Computed values

Crystal; Symmetry; Case; Method; Remark; Result
a rearranged form of bare monoclinic ZrO2(001), after replacing 2.8 O per nm² by 2 Cl each; -; 1.07 nm² cell; r²SCAN+rVV10; a rebuilt layer, which a real surface needn't reach; number of broken back bonds per cell 4
bare Nb(110) following bromine adsorption, 13.0 × 10¹⁴ cm⁻² Br added; -; removal of one surface atom as NbBr5(g), 0.92 nm² slab cell; rev-vdW-DF2//r²SCAN+rVV10; "not checked against measurements; a rebuilt layer, which a real surface needn't reach; an upper bound"; energy required for removal at the least strongly held site found, any ligands being taken from the surface 0.60 eV
CH2OH adsorbed on Ru(0001) already carrying 5.9 C2H5 adsorbates per square nanometre; -; slab cell with a surface area of 1.02 nm²; rev-vdW-DF2; -; "minimum bond length from adsorbed-species carbon to surface ruthenium 2.12 Å; minimum bond length from adsorbed-species oxygen to surface ruthenium 2.25 Å; adsorbate C–H bond length 1.10 Å; adsorbate C–O bond length 1.49 Å; adsorbate O–H bond length 0.98 Å"
cluster of 6 tin atoms on the molybdenum (110) surface with half a monolayer of oxygen ordered (2×1) in threefold hollow sites; -; most favorable lying-down configuration; r²SCAN+rVV10; -; "minimum Sn-Sn interatomic distance in the cluster 2.90 Å; d_min(O_surf) 2.17 Å; net Bader charge of the cluster 1.93 e; μ_spin(cluster), Hirshfeld 0.0 μ_B; cluster adhesion energy referenced to the unrelaxed gas-phase cluster in its supported shape (positive means bound) 11.17 eV"
ordered Hf0.5Zr0.5O2; Pc; La(Hf)-Y(Zr) pair, ordered alloy, ground-state structure in each charge state; r²SCAN; "the pair may not be bound; not checked against measurements"; "ΔV_rel (q = -2, EF = EV) 22.2 Å3; V_rel (q = -2, EF = CBM) 18.1 Å3; dE_f/dε_∥ ((001) biaxial strain, tension positive, charge state -2, EF = E_VBM) -372 meV/%; linear coefficient of E_f(ε) for uniaxial stress in the [100] direction, ε > 0 in tension, charge state -2, εF at the VBM -63 meV/%"
4H-SiC; -; Be(Si)-P(C) pair, lowest formation energy configuration for each q; HSE; not checked against measurements; "relaxation volume in charge state 0 7.8 Å3; slope of the defect formation energy versus biaxial strain in the (001) plane (tensile positive) for charge state 0 -165 meV/%; strain derivative of the defect formation energy for uniaxial stress along [100] (tensile strain positive), charge state 0, minimum over defect orientations -119 meV/%; dE_f/dε for uniaxial stress ∥ [100] (ε > 0 in tension, q = 0, max. over orientations) -38 meV/%"
interstitial H in amorphous SnO2; -; 156-atom sample no. 4; HISS; "a learned potential made the glass; the activation energy is too high, to judge by measurements on In-Ga-Zn oxides"; macroscopic migration barrier, highest saddle on the easiest long-range path minus deepest-site energy, q = +1 1.18 eV
Al3Ti; I4/mmm; free-standing 0.94 nm diameter [110] nanowire, Al3Ti-type (D022), 24 atoms per axial period, composition Al18Ti6; r²SCAN; "magnetic here, unlike the bulk, perhaps spuriously; another spin state competes"; density of states at the Fermi level 0.270 states/(eV atom)
N2H4* + F* → NH2NH* + HF* on Ir(211) (12.8 F/nm² precoverage); -; slab cell with a surface area of 1.09 nm²; harmonic transition-state theory on r²SCAN+rVV10//rev-vdW-DF2; "the same calculation in rev-vdW-DF2 missed its lab check on clean surfaces' barriers; the layer rearranges into a higher form than its reference, and a lower one may exist; an adsorbed state may be short-lived"; log10 kb (s⁻¹ per site, unit coverages) at 300 °C 7.1
A-La2O3; -; Sb(La), net spin moment: 0 μB for charge +2, 1 μB for charge +1, metastable defect configuration for charge +1; DD-r²SCAN; "one charge is never the lowest (negative U); one vibration describes it poorly; the host also self-traps holes; such barriers missed their lab check, and real ones can be far lower"; "classical barrier for hole capture at charge state +1 (configuration-coordinate diagram) 0.58 eV; Marcus-theory energy barrier to hole capture, initial charge +1 0.31 eV"
S diffusion along the coincidence interface of Cu(111) with Al-terminated wurtzite AlN(0001); -; commensurate 13:9 interface supercell, rotated 13.9°, AlN strained -2.2%/-2.2%; GGA-PBEsol; "the same calculation in r2SCAN missed its lab check; an idealized interface"; "energy barrier for migration along [-101] of the pair formed by S on a Cu site and a Cu vacancy 1.27 eV; energy barrier for migration along [1-21] of the pair formed by S on a Cu site and a Cu vacancy 1.27 eV; migration energy of the S interstitial or interstitialcy along [-101] 0.58 eV; migration energy of the S interstitial or interstitialcy along [1-21] 0.58 eV"
NbSi2; P6_222; Sc(Nb); r²SCAN; -; "q_Bader(Sc) 1.39 e; local magnetic moment on Sc 0 μ_B; V_rel 4.0 Å3; d_min(Sc-Si) 2.63 Å; d_min(Sc-Nb) 3.25 Å"
amorphous ZrO2 on amorphous Al2O3; -; "O atom (bonded to 2 Zr at 1.98 to 2.03 Å with an angle of 139°; 5.3 Å from the defect's centre; 5.2 Å into the amorphous ZrO2 from the other interface) at an O vacancy (charge +1; spin moment 1 μB; 1.8 Å into the amorphous ZrO2 from the interface) in a stack"; PBEsol ΔSCF on HSE06 geometries; "atoms' shifts narrowly missed their lab check; one small model of the interface; the mean of any spin-split line"; ΔBE(O 1s) vs. the interior mean of defect-free amorphous ZrO2 -0.21 eV
HfSiO4; I41/amd; P on Si's site next to Ti on Hf's site, charge -3, spin 1, about C1 symmetry, nucleus: P with 3 O at 1.56 to 1.60 Å and 1 Si at 2.33 Å, part of the defect, 2.88 Å from the atom with the most spin; PBEsol on HSE06 geometries; -; Voronoi spin population of the atom 0.018 electrons
a-In-W-Zn-O (In:W:Zn = 3:1:2) containing an H_i defect; -; number of atoms: 155, sample index: 2; r²SCAN + transition-state theory; "a learned potential made the glass; not checked against measurements"; "hydrogen/deuterium diffusion coefficient ratio, DH/DD, at 100 °C 1.5; hydrogen/deuterium diffusion coefficient ratio, DH/DD, at 200 °C 1.5; hydrogen/deuterium diffusion coefficient ratio, DH/DD, at 300 °C 1.5; hydrogen/deuterium diffusion coefficient ratio, DH/DD, at 400 °C 1.5"
amorphous InGaZnO4 (bare surface); -; one impact of a neutral 5 eV Cl atom, θ = 0°, aim point 0.1 Å from the topmost In atom, impact parameters 1.69 Å to O at the top and 0.10 Å to In at 1.2 Å below the top, T = 0 K, depth positive below the host's topmost atom and negative above; r²SCAN molecular dynamics; "one trajectory, not a mean; a learned potential made the glass"; "PE gain (t = 1.3 fs) -0.17 eV; PE gain (t = 13.1 fs) -0.38 eV; PE gain (t = 24.6 fs) -0.59 eV; PE gain (t = 36.4 fs) 0.37 eV; PE gain (t = 47.5 fs) 3.34 eV; PE gain (t = 64.3 fs) 0.74 eV"
the Si vacancy on Si-terminated C11b MoSi2(101); -; ideal cut, lowest-energy termination; r²SCAN + transition-state theory with r²SCAN vibrations; "this method missed its lab check on pure metals' adatoms; this ideal face wouldn't be stable in equilibrium"; log10[Dd (cm²/s)] across [010] at T = 300 °C -13.9
relaxed-Si0.25Ge0.75(001)/SiO2 heterostructure; -; "Ge atom (bonded to 1 Si at 2.40 Å and 2 Ge at 2.52 to 2.54 Å; 0.0 Å from the defect's centre; 0.3 Å into the Si0.25Ge0.75 from the interface) at a Ge dangling bond (backed by two Ge and one Si) (charge -1; 0.3 Å into the Si0.25Ge0.75 from the interface) in a stack"; HSE06 ΔSCF; "atoms' shifts narrowly missed their lab check; one small model of the interface; the alloy is an ordered stand-in"; Ge 2p core-level shift relative to the same atom in the defect-free structure -1.41 eV
acac ligand detachment from Rh(acac)3* to give Rh(acac)2* + acac* on Rh(111) with Al preadsorbed at 11.4 × 10¹⁴ atoms/cm²; -; 1.57 nm² cell, acac: acetylacetonate; harmonic transition-state theory on rev-vdW-DF2; "this method missed its lab check on clean surfaces' barriers; the surface itself rearranges; the layer has a lower arrangement that the search missed; the barrier may be far too high, as the path may not begin at the reactant's lowest pose; the search may have missed a lower arrangement of the layer; the path may rise further; only an estimate, as no saddle converged; may be too fast, as any rise to the separated fragments isn't counted; further bonds break past the saddle"; "200 °C forward rate constant, log10(k/s⁻¹) -17.8; 300 °C forward rate constant, log10(k/s⁻¹) -11.8; 400 °C forward rate constant, log10(k/s⁻¹) -7.7"
gaseous CoF2; -; 10 Pa partial pressure, N2 buffer gas at 100 Pa; unimolecular rate theory on CCSD(T)//PBE0-D3(BJ); "the same calculation in ωB97M-V missed its lab check on main-group rates; the program warned about an electronic state; a large T1 diagnostic"; "decadic logarithm of the maximum total rate coefficient for single-step unimolecular decomposition in s⁻¹ at 100 °C -65.4; decadic logarithm of the maximum total rate coefficient for single-step unimolecular decomposition in s⁻¹ at 200 °C -49.2; decadic logarithm of the maximum total rate coefficient for single-step unimolecular decomposition in s⁻¹ at 300 °C -38.8; decadic logarithm of the maximum total rate coefficient for single-step unimolecular decomposition in s⁻¹ at 400 °C -31.4"
the reaction Al(CH3)2Cl* → Al(CH3)Cl* + CH3* on Al-terminated RuAl(100) precovered with 6.5 CH3 per nm²; -; 1.07 nm² cell; harmonic transition-state theory on optB88-vdW//rev-vdW-DF2; "the same calculation in rev-vdW-DF2 missed its lab check on clean surfaces' barriers; an adsorbed state may be short-lived; the saddle has no imaginary mode on a rigid slab; the layer rearranges into a higher form than its reference, and a lower one may exist; may be too fast, as any rise to the separated fragments isn't counted"; "200 °C forward rate constant, log10(k/s⁻¹) -5.5; 300 °C forward rate constant, log10(k/s⁻¹) -2.8; 400 °C forward rate constant, log10(k/s⁻¹) -0.9"
an N dangling bond (backed by two Si) with Se in place of the N near the interface of Si2N2O on Si(001); -; 0.4 Å into the amorphous Si2N2O from interface 1; r²SCAN; "one site in one model; one charge is only metastable; the same calculation in HSE06 missed its lab check"; E(+1/0) − EV, with EV of Si -0.38 eV
reconstructed hydroxylated tetragonal SrTiO3(001) with SrO termination, μ2-OH bridging two Sr plus lattice OH, after substitution of 1.7 OH/nm² by F; -; reaction OH(surface) + 1/2 F2(g) → F(surface) + 1/2 O2(g) + 1/2 H2(g), 1.21 nm² slab cell; rev-vdW-DF2//r²SCAN+rVV10; not checked against measurements; avg. reaction energy, zero to current coverage -1.04 eV
Re; P6_3/mmc; free-standing 0.67 nm thick (0001) film, at 300 K, for charge transport in the [1-100] direction in a slab of 3 atomic planes; PBEsol on rescaled r²SCAN geometries; not checked against measurements; "ballistic conductance normalised to width 16.1 G₀/nm; ballistic conductance per unit cross-sectional area 1.87 ×10¹⁵ S/m²; ballistic conductance per unit area normalised by its bulk value 1.62; conductivity relative to bulk at the same constant relaxation time 1.64"
zinc-blende Ge0.5Si0.5; F-43m; Ag(Ge), modeled as ordered, charge state q = -1; HSE06 (partly with r²SCAN force constants) + T-matrix; "not checked against measurements; rough, as its electronic state depends on the k-points; the real, disordered material conducts heat much less well; the force constants are rough"; lowest resonant phonon-scattering frequency, sharp or broad, from the scattering phase shifts 1.7 THz
GaP; F-43m; recoiling P atom, [0.32 -0.48 1] recoil in a 144-atom cell at 0 K, 4-fold Ga coordination, launched 26° from the vector to a bonded neighbour, initial line of flight passing 1.0 Å from the Ga atom 2.1 Å ahead; r²SCAN molecular dynamics; "not checked against measurements; may be off, as a trajectory didn't conserve energy well; from the kinematics of one head-on collision with a free atom"; "lowest Xe ion impact energy that can deliver the threshold recoil for any residual damage 60.5 eV; E_min of electrons to transfer Ed (any surviving defect) 384 keV"
amorphous ternary oxide containing gallium and zinc in a mole ratio of 2 to 1; -; "Zn atom (bonded to 4 O; 3.98 Å from the defect) at interstitial H (charge -1; as a hydroxyl; nearest metals Ga at 2.4 Å, Zn at 2.5 Å, Ga at 2.7 Å, Zn at 2.8 Å and Ga at 2.9 Å)"; r²SCAN; "not checked against measurements; a learned potential made the glass; metals trap two of the electrons; includes a lasting rearrangement of the glass; without the cell's charged background, about 0.2 eV higher per unit of positive charge; with the core hole its sign may differ"; "initial-state Zn 1s core-level shift (CLS) from the mean Zn binding energy in the defect-free film -0.08 eV; defect-induced initial-state shift in the Zn 1s binding energy of the same atom -0.08 eV"
rutile GeO2 (P42/mnm) with Ce on 4.17% of the Ge sites (1.5×10²¹ cm⁻³); -; periodic array of neutral dopants, at the undoped r2SCAN lattice, site symmetry mmm, no spin-orbit coupling; TASK on r²SCAN geometries; "not checked against measurements; another form is close in energy, and other methods may prefer it"; "mean energy of the Ce f level in the conduction band (above the valence band edge) 3.71 eV; bottom of the Ce f level in the conduction band (above the valence band edge) 3.52 eV; top of the Ce f level in the conduction band (above the valence band edge) 3.86 eV; filling of the Ce f level in the conduction band 0.0 %; share on Ce of the Ce f level in the conduction band 90 %"
β-Si3N4(0001) with 6.0 OH and 6.0 NH per nm²; -; "C atom (in C2H5Zn; bonded to 2 H, C and Zn) of the adsorbed product of the step O-H* + ZnEt2 → O-ZnEt* + C2H6, coverage 0.67 per nm²"; r²SCAN on r²SCAN+rVV10 geometries; "the surface is metastable, as it has a lower form; the product may have lower forms"; "Q_Bader of C (ground state) -0.27 e; atoms-in-molecules (AIM) charge on C with the core vacancy present and its charge counted -1.13 e; Bader electron gain ΔN of the adsorbate in response to core ionization (overestimates the transferred charge) 0.16"
bilayer of HfSSe (Se-Hf-S from the bottom) on GaSe sliding from AbbA BcA to AbbA CaB stacking; -; atomic planes listed from the bottom, A/B/C for anions, layers strained to share one in-plane unit cell; optB86b-vdW; "not checked against measurements; sensitive to the choice of valence shells"; "interlayer binding energy (in AbbA BcA stacking) 20.36 meV/Å²; energy barrier for interlayer sliding away from AbbA BcA stacking 19.93 meV per unit cell; sliding barrier per area (out of AbbA BcA stacking) 1.662 meV/Å²; interlayer slip barrier from AbbA CaB stacking 8.20 meV per unit cell; peak interlayer shear stress (out of AbbA BcA stacking) 346 MPa"
w-AlN; -; Cr(Al), charge 0, spin 3/2, about Cs symmetry, nucleus: Al with 4 N at 1.88 to 1.90 Å, 3.03 Å from the atom with the most spin, mean of 2 alike; HSE; -; "²⁷Al CQ 1.87 MHz; nuclear quadrupole coupling asymmetry η 0.87; Voronoi spin population of the atom 0.004 electrons; site-projected net spin of s character (PAW sphere) 0.001 electrons; l = 1 component of the spin population in the atom's PAW sphere 0.001 electrons; d-projected spin magnetization within the atom's PAW sphere 0.001 electrons"
CaF2; Fm-3m; Zr(Ca); r²SCAN with HSE06 band edges; "less sure for a partly filled d or f shell; the host's gap may be too narrow"; "trap level Et − Ev (0/-2) 8.94 eV; trap depth Ec − Et (0/-2) 0.51 eV"